Simulation summary

Pb2ZrHfO6 [R3m], +0.8% uniaxial strain along [0001]
functional: LDA
hole mass (harmonic mean over directions): 0.746 m_e
energy relative to the unstrained cell: 0.451 meV/atom
uniaxial stress, positive in tension: 1.246 GPa

tetragonal BeGeP₄SnZn [I-4], shear strain of +0.75% between the [001] and [110] directions
functional: PBEsol
hole mass (harmonic mean over directions): 0.219 m_e
energy relative to the unstrained cell: 0.218 meV/atom
shear stress: 0.480 GPa

6H-carborundum [P6₃mc], -0.8% (0001) biaxial strain
functional: GFN1-xTB (tight binding)
hole mass (harmonic mean over directions): 1.018 m_e
energy relative to the unstrained cell: 2.250 meV/atom
mean in-plane stress, positive in tension: -4.045 GPa
lab value: SiC (6H, P63mc): hole mass 1 m_e (p-type, Hall measurements)

orthorhombic Cl₄Li₂Mn [Cmmm]
functional: PBEsol
remark: doubtful
hole mass (harmonic mean over directions): 1.923 m_e

GaSc5N6 [P-6m2], +3% uniaxial strain along [0001]
functional: r2SCAN
hole mass (harmonic mean over directions): 0.308 m_e
energy relative to the unstrained cell: 8.718 meV/atom
uniaxial stress, positive in tension: 7.150 GPa

hexagonal GaLuO₃ [P6₃/mmc], shear strain of +1.5% between the [0001] and [11-20] directions
functional: PBE
hole mass (harmonic mean over directions): 1.180 m_e
energy relative to the unstrained cell: 0.899 meV/atom
shear stress: 1.551 GPa

Ge3Si5 [Amm2], -2% biaxial strain in the (100) plane
functional: PBE
remark: doubtful: the gap is so narrow that the bands may be inverted
hole mass (harmonic mean over directions): 0.177 m_e

monoclinic AlGaO₃, shear strain of +3.6% between the [001] and [010] directions
functional: PBEsol
hole mass (harmonic mean over directions): 4.180 m_e
energy relative to the unstrained cell: 2.259 meV/atom
shear stress: 2.023 GPa

monoclinic CO₄Sn [C2]
functional: LDA
remark: doubtful
hole mass (harmonic mean over directions): 8.941 m_e

monoclinic Ge₃N₈Zr₃ [C2], +1% (100) biaxial strain, out-of-plane dimension fixed
functional: r2SCAN
hole mass (harmonic mean over directions): 1.051 m_e
energy relative to the unstrained cell: 2.153 meV/atom
mean in-plane stress, positive in tension: 3.080 GPa

monoclinic Ge₃O₈Ti [C2/m], -1% (010) biaxial strain
functional: r2SCAN
hole mass (harmonic mean over directions): 1.404 m_e
energy relative to the unstrained cell: 2.826 meV/atom
mean in-plane stress, positive in tension: -4.293 GPa

orthorhombic MoO₉W₂ [Cmmm], -0.8% (100) biaxial strain
functional: PBE
remark: doubtful: the gap is so narrow that the bands may be inverted
hole mass (harmonic mean over directions): 1.920 m_e

tetragonal lead zirconate titanate 50/50 [P4/mmm]
functional: r2SCAN
hole mass (harmonic mean over directions): 0.471 m_e

Pb3ZrTi2O9 [Pm], -1% uniaxial strain along [010]
functional: r2SCAN
remark: doubtful
hole mass (harmonic mean over directions): 0.565 m_e

rhombohedral AlB₅N₆ [R3], under 2 GPa pressure
functional: PBEsol
hole mass (harmonic mean over directions): 0.758 m_e

ScAl3O6 [Cm], +2.4% biaxial strain in the (100) plane
functional: mBJ
hole mass (harmonic mean over directions): 5.284 m_e

monoclinic LuO₇ScSi₂ [C2], +1.6% (010) biaxial strain, out-of-plane dimension fixed
functional: PBE
remark: doubtful
hole mass (harmonic mean over directions): 2.246 m_e

Pb2SnTiO6 [P4mm]
functional: r2SCAN
hole mass (harmonic mean over directions): 0.615 m_e

Rb4SnPtBr12 [P-3m1]
functional: PBE
remark: doubtful
hole mass (harmonic mean over directions): 3.168 m_e

tetragonal BaO₆SrTiZr [P4/n]
functional: PBE
remark: doubtful
hole mass (harmonic mean over directions): 1.437 m_e

orthorhombic GeO₈Si₂Sn [Immm]
functional: PBEsol
hole mass (harmonic mean over directions): 1.300 m_e

monoclinic GaInN₆Sc₄ [C2/m]
functional: PBE
remark: doubtful
hole mass (harmonic mean over directions): 0.457 m_e

anatase (titanium(IV) oxide), -1.6% (100) biaxial strain
functional: mBJ
hole mass (harmonic mean over directions): 1.817 m_e
lab value: unstrained TiO2 (anatase, I41/amd): hole mass 0.8 m_e

rhombohedral Pb₇S₄Se₃ [R-3m]
functional: PBE
remark: doubtful
hole mass (harmonic mean over directions): 0.132 m_e